HSE06 on r2SCAN+rVV10 geometries predicts that zinc blende AlN with Mg on 12.5% of the cation sites and Ge on 12.5% of the cation sites (stress-free, one quasi-random Al36Mg6Ge6N48 cell) (remark: not checked against measurements) has an energy relative to the wurtzite phase of 15.9 meV per formula unit.

HSE06 on r2SCAN+rVV10 geometries gives Zn/Ge co-doped zinc-blende AlN (12.5% Zn and 12.5% Ge, as fractions of cation sites) (stress-free, one quasi-random Al36Zn6Ge6N48 cell) (remark: not checked against measurements) an energy relative to the wurtzite phase of -1.9 meV per formula unit.

r2SCAN+rVV10 predicts that cubic rocksalt (B1) ZnO doped with indium on 12.5% of the cation sites, charge-balanced by vacancies on 6.25% of the cation sites (stress-free, one quasi-random Zn39In6O48 cell) (remark: this method missed its lab check) has an energy relative to the wurtzite phase of 42.0 meV per formula unit.

r2SCAN+rVV10 predicts that layered hexagonal Zn₀.₆₇Mg₀.₃₃O alloyed with Ca (16.7% of the cation sublattice), flat layers imposed (stress-free, one quasi-random Zn24Mg16Ca8O48 cell) (remark: not checked against measurements) has an energy relative to the wurtzite phase of 13.2 meV per formula unit.

PBEsol gives rock salt Al0.75Sc0.25N with Ca on 2.08% of the cation sites and O on 2.08% of the anion sites (stress-free, one quasi-random Al35Sc12CaN47O cell) (remark: the same calculation in r2SCAN+rVV10 missed its lab check) an energy relative to the wurtzite phase of 83.5 meV per formula unit.

PBEsol predicts that Be/Zr co-doped zinc-blende GaN (16.7% Be and 16.7% Zr, as fractions of cation sites) (stress-free, one quasi-random Ga32Be8Zr8N48 cell) (remark: not checked against measurements; sensitive to the k-mesh or electronic state) has an energy relative to the wurtzite phase of 23.2 meV per formula unit.

HSE06 on r2SCAN+rVV10 geometries gives zinc blende AlN with Sr on 8.33% of the cation sites and Sn on 8.33% of the cation sites (stress-free, one quasi-random Al40Sr4Sn4N48 cell) (remark: not checked against measurements) an energy relative to the wurtzite phase of 34.5 meV per formula unit.

r2SCAN predicts that layered hexagonal (held flat) Al0.75Sc0.25N with C on 4.17% of the anion sites and O on 4.17% of the anion sites (stress-free, one quasi-random Al36Sc12C2N44O2 cell) (remark: not checked against measurements) has an energy relative to the wurtzite phase of 122.3 meV per formula unit.

r2SCAN+rVV10 gives zinc blende AlN with Y on 16.7% of the cation sites (stress-free, one quasi-random Al40Y8N48 cell) (remark: not checked against measurements) an energy relative to the wurtzite phase of 137.8 meV per formula unit.

PBEsol predicts that beryllium and zirconium co-doped AlN, rocksalt phase, at 12.5% and 12.5% of the cation sites, respectively (stress-free, one quasi-random Al36Be6Zr6N48 cell) (remark: the same calculation in r2SCAN+rVV10 missed its lab check) has an energy relative to the wurtzite phase of 163.9 meV per formula unit.

r2SCAN predicts that AlN in the sodium chloride structure with Si occupying 4.17% of the cation positions and C occupying 4.17% of the anion positions (stress-free, one quasi-random Al46Si2C2N46 cell) (remark: the same calculation in r2SCAN+rVV10 missed its lab check) has an energy relative to the wurtzite phase of 396.4 meV per formula unit.

r2SCAN gives boron and gadolinium co-doped AlN, rocksalt phase, at 8.33% and 8.33% of the cation sites, respectively (stress-free, one quasi-random Al40B4Gd4N48 cell) (remark: the same calculation in r2SCAN+rVV10 missed its lab check) an energy relative to the wurtzite phase of 398.9 meV per formula unit.

r2SCAN predicts that Ga/Lu co-doped zinc-blende AlN (4.17% Ga and 4.17% Lu, as fractions of cation sites) (stress-free, one quasi-random Al44Ga2Lu2N48 cell) (remark: not checked against measurements) has an energy relative to the wurtzite phase of 50.9 meV per formula unit.

PBEsol gives zincblende BeO with 41.7% Zn cation substitution (stress-free, one quasi-random Be28Zn20O48 cell) (remark: not checked against measurements) an energy relative to the wurtzite phase of -15.4 meV per formula unit.

LDA predicts that Zn/Sn co-doped zinc-blende GaN (25% Zn and 25% Sn, as fractions of cation sites) (stress-free, one quasi-random Ga24Zn12Sn12N48 cell) (remark: not checked against measurements) has an energy relative to the wurtzite phase of -1.7 meV per formula unit.

r2SCAN gives h-BN-like ZnO with 12.5% La and 6.25% compensating vacancies on the cation sublattice, constrained to be planar (stress-free, one quasi-random Zn39La6O48 cell) (remark: not checked against measurements) an energy relative to the wurtzite phase of 145.4 meV per formula unit.

PBEsol gives Zr-substituted Zn₀.₆₇Mg₀.₃₃O in the zinc blende structure, 2.08% of cation sites, charge-balanced by empty cation sites (2.08% of cation sites) (stress-free, one quasi-random Zn30Mg16ZrO48 cell) (remark: not checked against measurements) an energy relative to the wurtzite phase of 38.3 meV per formula unit.

LDA predicts that Li/Ti co-doped zinc-blende AlN (8.33% Li and 16.7% Ti, as fractions of cation sites) (stress-free, one quasi-random Al36Ti8Li4N48 cell) (remark: not checked against measurements) has an energy relative to the wurtzite phase of 98.7 meV per formula unit.

HSE06 on r2SCAN+rVV10 geometries predicts that Ce-substituted ZnO in the zinc blende structure, 2.08% of cation sites, charge-balanced by empty cation sites (2.08% of cation sites) (stress-free, one quasi-random Zn46CeO48 cell) (remark: not checked against measurements) has an energy relative to the wurtzite phase of 22.5 meV per formula unit.

HSE06 on r2SCAN+rVV10 geometries gives layered hexagonal (held flat) GaN with Mg on 16.7% of the cation sites and Ge on 16.7% of the cation sites (stress-free, one quasi-random Ga32Mg8Ge8N48 cell) (remark: not checked against measurements) an energy relative to the wurtzite phase of 414.6 meV per formula unit.

r2SCAN gives zinc and tungsten co-doped GaN, rocksalt phase, at 25% and 8.33% of the cation sites, respectively (stress-free, one quasi-random Ga32Zn12W4N48 cell) (remark: the same calculation in r2SCAN+rVV10 missed its lab check) an energy relative to the wurtzite phase of 663.6 meV per formula unit.

PBEsol predicts that nonpolar layered hexagonal Al₀.₇₅Sc₀.₂₅N with its layers held flat and silicon substituting for 8.33% of the cations and carbon for 8.33% of the anions (stress-free, one quasi-random Al32Sc12Si4C4N44 cell) (remark: not checked against measurements) has an energy relative to the wurtzite phase of 126.7 meV per formula unit.

PBEsol predicts that layered hexagonal BeO alloyed with Mg (16.7% of the cation sublattice), flat layers imposed (stress-free, one quasi-random Be40Mg8O48 cell) (remark: not checked against measurements) has an energy relative to the wurtzite phase of 249.0 meV per formula unit.

HSE06 on r2SCAN+rVV10 geometries predicts that layered hexagonal BeO alloyed with Mg (41.7% of the cation sublattice), flat layers imposed (stress-free, one quasi-random Be28Mg20O48 cell) (remark: not checked against measurements) has an energy relative to the wurtzite phase of 164.1 meV per formula unit.

r2SCAN+rVV10 predicts that layered hexagonal ZnS alloyed with Ca (25% of the cation sublattice), flat layers imposed (stress-free, one quasi-random Zn36Ca12S48 cell) (remark: not checked against measurements) has an energy relative to the wurtzite phase of 200.4 meV per formula unit.

PBEsol predicts that Mg/Mo co-substituted GaN in the layered hexagonal phase, kept flat, with cation-site fractions of 12.5% and 4.17%, respectively (stress-free, one quasi-random Ga40Mg6Mo2N48 cell) (remark: not checked against measurements) has an energy relative to the wurtzite phase of 312.7 meV per formula unit.

PBEsol gives Li/Hf co-doped zinc-blende GaN (12.5% Li and 25% Hf, as fractions of cation sites) (stress-free, one quasi-random Ga30Hf12Li6N48 cell) (remark: not checked against measurements) an energy relative to the wurtzite phase of 94.6 meV per formula unit.

HSE06 on r2SCAN+rVV10 geometries predicts that Li/Ta co-substituted GaN in the layered hexagonal phase, kept flat, with cation-site fractions of 12.5% and 12.5%, respectively (stress-free, one quasi-random Ga36Li6Ta6N48 cell) (remark: not checked against measurements) has an energy relative to the wurtzite phase of 199.8 meV per formula unit.

HSE06 on r2SCAN+rVV10 geometries predicts that zinc blende GaN with Mg on 12.5% of the cation sites and Sn on 12.5% of the cation sites (stress-free, one quasi-random Ga36Mg6Sn6N48 cell) (remark: not checked against measurements) has an energy relative to the wurtzite phase of 2.7 meV per formula unit.

r2SCAN gives Ca/Sn co-substituted AlN in the layered hexagonal phase, kept flat, with cation-site fractions of 16.7% and 16.7%, respectively (stress-free, one quasi-random Al32Ca8Sn8N48 cell) (remark: not checked against measurements) an energy relative to the wurtzite phase of 257.5 meV per formula unit.

LDA predicts that Ga/Y co-doped zinc-blende AlN (4.17% Ga and 4.17% Y, as fractions of cation sites) (stress-free, one quasi-random Al44Ga2Y2N48 cell) (remark: not checked against measurements) has an energy relative to the wurtzite phase of 48.1 meV per formula unit.

r2SCAN gives flat-held layered hexagonal AlN containing P substituents on 8.33% of anion sites (stress-free, Al48P4N44 cell) (remark: not checked against measurements) an energy relative to the wurtzite phase of 365.0 meV per formula unit.